AuWNbTi [P4/nmm] | DFT (r2SCAN) | shear modulus 46 GPa | E 129 GPa